First-principles data

When P diffusing along the (11-21)[1-100] STGB of hcp Ru is calculated with DFT (PBEsol) (remark: the same calculation in r2SCAN missed its lab check), the segregation energy from its most stable site in bulk Ru (negative if bound) is -1.15 eV.